acid hydrolysis of the Mo–O bond in the MoO₃ cluster model MoO₂(OH)-OMoO₂OH by aqueous H₃O⁺, no further explicit waters, etchant at 1 mol/L, hydrolysis / LC-ωPBE-D3(BJ)/SMD//B3LYP-D4 (remark: this method missed its lab check; includes the metal's uptake of water; the metal may hold too few waters; with so few waters the separated reactants lie too high, so the etchant seems too reactive; forms with a further bridge, which can be much lower, were left out) / reactant-complex free energy at 25 °C, referenced to the free reactants: -2.7 kJ/mol / ΔG(separated reactants → product complex) at 25 °C: 40.3 kJ/mol
V_O–2H complex near the a-HfO₂/a-SiO₂ interface in model 2, 1.0 Å into the amorphous HfO2 from interface 1 / HISS (remark: one site in one model; not checked against measurements) / total detachment energy of 2 H to free atoms at unchanged charge state +1: 4.05 eV / total detachment energy of 2 H to free atoms at unchanged charge state 0: 6.20 eV / E_bind(2 H) referenced to free atoms, positive for binding, at E_F = E_C of a-HfO₂: 6.20 eV
MoOCl₃ on the (110) surface of molybdenum precovered with 3.6 C₂H₅ species per nm², 1.12 nm² cell / rev-vdW-DF2 (remark: it may split as it lands) / net charge of the adsorbed species by Bader analysis: -1.99 e / change in work function due to adsorption: 0.88 eV / highest harmonic wavenumber of the adsorbate: 463 cm-1
LiF(100), ligand transfer F* + SiI4 → I* + SiFI3, which hands I to a top Li atom (originally bonded to 5 F), 1.18 nm² cell / r²SCAN+rVV10 (remark: the product has a lower form) / ΔE_ZPE for the reaction, from isolated reactants to isolated products: 0.04 eV
Hf (P63/mmc), interstitial Cl, under 1 bar each of HCl and H2, if no compound forms / DFT-r2SCAN (remark: not checked against measurements) / log10 of the chlorine solubility (atoms per host atom) at 100 °C: -8.2 / log10 of the chlorine solubility (atoms per host atom) at 400 °C: -6.9 / log10 of the chlorine solubility (atoms per host atom) at 800 °C: -6.2
gaseous P(SMe)3⁻, doublet, anion of: tris(methanethiolato)phosphine / ωB97X-D3(BJ) / ZPE: 3.207 eV
O diffusion in bulk Ir / rev-vdW-DF2 (remark: the same calculation in r2SCAN missed its lab check) / Q (formation + migration): 2.54 eV
InSb (F-43m) with Sn on 6.25% of the In sites (9.0×10²⁰ cm⁻³), periodic array of neutral dopants, at the undoped r2SCAN+rVV10 lattice, no spin-orbit coupling / DFT-r2SCAN (remark: not checked against measurements; the mass is rough, as the band is strongly mixed) / band velocity renormalization v/v_undoped at the Fermi surface (corrected for Brillouin-zone folding): 1
the reaction Si2H6* → 2 SiH3* on Ru(10-15) precovered with 8.9 O per nm², 1.35 nm² cell / rev-vdW-DF2 (remark: the layer rearranges into a higher form than its reference, and a lower one may exist; the search may have missed a lower arrangement of the layer) / stretched Si–Si distance of the dissociating bond in the transition state: 2.46 Å / magnitude of the TS imaginary frequency with the slab atoms held fixed: 170 cm-1 / q_ads(TS), net Bader charge: 0.53 e / ZPE correction to the forward barrier: -0.03 eV
SiMe3(NHSiMe3) adsorbed on bare β-Si3N4(0001), coverage 0.67 per nm², intact / r²SCAN+rVV10 (remark: the surface is metastable, as it has a lower form; at best metastable, as a reacted form is lower in r2SCAN+rVV10) / length of the shortest adsorbate-to-surface N-Si bond: 1.89 Å / largest Δd(Si-N) on adsorption: 0.157 Å / largest Δd(Si-C) on adsorption: 0.023 Å / largest Δd(N-H) on adsorption: 0.020 Å
clean Rh(111), band of the antisymmetric Rh-O stretch of O bonded to three Rh (4 modes per cell) at the reacting site after the step O2 → O* + O* (O2 dissociates at its O-O bond), 1.0 nm² cell / rev-vdW-DF2 (remark: such values missed their lab check in r2SCAN+rVV10; the product may have lower forms) / ω_harm (intensity-weighted mean): 372 cm-1
α-Al₂O₃, substitutional Hg on the Al site (Hg_Al), charge 0, spin 1/2, about C1 symmetry, nucleus: O with 3 Al at 1.82 to 1.94 Å and 1 Hg at 2.08 Å, 3.0 Å from the atom with the most spin / r²SCAN on HSE06 geometries (remark: the sign means little, as η is near 1) / quadrupolar coupling constant χ of oxygen-17: -2.68 MHz
bare Si(100), with buckled dimers (p(2×2)), etch step CF3I(g) → CF3 (on 1 Si) + I (on 1 Si) (CF3I breaking its C-I bond), 1.18 nm² cell / RPBE//r²SCAN+rVV10 (remark: not checked against measurements) / E_act (adsorbed reactants → TS): 0.44 eV / ΔE‡ measured from the separated reactants: 0.24 eV / reverse barrier: 2.58 eV
gas-phase dissociative electron attachment e⁻ + PdF(acac) → Pd(acac) + F⁻, acac: acetylacetonato / B2GP-PLYP-D3(BJ)//ωB97X-D3(BJ) (remark: not checked against measurements) / 0 K thermochemical threshold energy: 0.08 eV
Al/Ni-terminated NiAl(110) with N in a subsurface interstitial position, the most weakly bound atom of an adsorbed layer of 10.0 N atoms/nm² (7 per cell), with the others left on the surface, most stable site up to 2.15 Å deep / r²SCAN+rVV10 on rescaled rev-vdW-DF2 geometries (remark: the same calculation in rev-vdW-DF2 missed its lab check on pure metals; the layer reconstructs the surface, and other reconstructions may be lower; reference state: metastable, as a structure with a displaced host atom lies over 1 eV lower) / ΔE relative to on-surface N: 0.78 eV
Ca-substituted polar orthorhombic ZrO₂ with Ca on 3.12% of cation sites, having compensating vacancies on 1.56% and uncompensated vacancies on 3.12% of its O sites, stress-free, one quasi-random Zr31CaO61 cell, lowest unconstrained path found for polarization reversal in 32 formula units / r²SCAN+rVV10 / volume per cation at the transition state: 33.87 Å³ / theoretical E_gap (at the transition state): 1.43 eV
unsupported 5-cation-layer Hf₀.₅Zr₀.₅O₂ (101) slab cleaved from the tetragonal P42/nmc phase, indexed on a 3.6 × 3.6 × 5.2 Å cell, Hf and Zr in alternate planes, with 4 H2O taken up on each face per 45 Å² cell / r²SCAN+rVV10 (remark: not checked against measurements; the bare film is only metastable; it may have no barrier to the lower form; sensitive to the arrangement of H; only metastable) / ionisation energy change ΔIE from the bare film (bulk band-edge reference, two-face average): -1.86 eV
(001) face of bare monoclinic WO₃, ordered monolayer of C6H6O (R-OH → RO* + H*, R = phenyl, H* on a surface anion), 3.69 molecules per nm², 2 per cell / r²SCAN+rVV10 on rev-vdW-DF2 geometries (remark: this kind of calculation missed its lab check; such changes were mostly too negative; protons moved, so the layer isn't quite the equation's product) / vacuum level shift ΔE_vac on coating, excluding band bending: -1.27 eV
a single Ge adatom on Ag(111) / transition-state theory on PBEsol with r²SCAN+rVV10's prefactor (remark: the same calculation in r2SCAN+rVV10 missed its lab check on barriers; only a scale, as the barrier is under 3 kT) / adatom hop rate per path along the easy diffusion direction at 100 °C: 1.2e+11 s⁻¹ / adatom hop rate per path along the easy diffusion direction at 250 °C: 2.6e+11 s⁻¹ / adatom hop rate per path along the easy diffusion direction at 400 °C: 4e+11 s⁻¹
diamond (C), N–S defect pair (N_C–S_C), charge +2, spin 1/2, about C3v symmetry, nucleus: C with 1 N at 1.49 Å and 3 C at 1.52 to 1.56 Å, 1.49 Å from the atom with the most spin, mean of 3 alike / DFT-HSE06 / A_iso(¹³C): -6.50 MHz / ¹³C anisotropic hyperfine parameter b (A∥ = a + 2b): 1.04 MHz / integrated spin magnetization in the atom's Voronoi volume: -0.006 electrons / local s-channel spin population (PAW-sphere projection): -0.001 electrons / p-projected spin magnetization within the atom's PAW sphere: -0.010 electrons
transition state of the gas-phase ligand exchange Cu(acac)2 + Si2H6 → CuH(acac) + CH3C(O)CHC(CH3)OSiH2SiH3, doublet path; acac: acetylacetonate / ωB97X-D3(BJ) / d(Cu–O) of the breaking bond: 2.05 Å / bond order (Mayer) of the Cu–O bond undergoing cleavage: 0.41 / d(Si–H) of the breaking bond: 1.73 Å / bond order (Mayer) of the Si–H bond undergoing cleavage: 0.39 / length of the forming Cu–H bond: 1.60 Å / Mayer bond index for the forming Cu-H bond: 0.54
Ge dangling bond backed by Ge_2O, with added OH, in the interface region of GeO₂ on a Ge(001) substrate, 0.8 Å into the Ge from interface 1 / DFT-HSE06 (remark: one site in one model; the site was built around H, so may be tight; a lower structure may be missing; the passivant also bonds to other atoms; its depth differs with its charge; not checked against measurements) / E_bind (>0 = bound) relative to free OH•, charge 0 before and after: 3.70 eV / OH dissociation energy to the free OH radical, Fermi level at the valence-band edge of germanium: 3.70 eV / E_b relative to an isolated OH radical (positive if bound), E_F at midgap of Ge: 3.62 eV / binding energy relative to an isolated OH radical (positive if bound), E_F at the Ge conduction-band minimum: 3.29 eV
parallel-oriented WS₂ bilayer during a lateral shift of its top layer from AbA BcB to AbA CaC stacking, under a vertical pressure of 1 GPa, sites lettered from the bottom, anions in capitals / rev-vdW-DF2 (remark: not checked against measurements; this method probably binds layers somewhat too strongly) / E_barrier for interlayer sliding: 21.31 meV per unit cell / area-normalized sliding barrier: 2.448 meV Å⁻²
(V_O + 2H) defect near the interface of orthorhombic Hf₀.₅Zr₀.₅O₂(100) on an amorphous SiO₂ layer, 3.0 Å into the orthorhombic Hf0.5Zr0.5O2 from interface 1 / DFT-r2SCAN (remark: one site in one model; the passivant doesn't stay bonded at the defect; a nearby site is lower; a lower state of another sort isn't counted; its depth differs with its charge; the same calculation in HSE06 missed its lab check) / E_t − E_V (+4/+2, o-Hf₀.₅Zr₀.₅O₂): 2.02 eV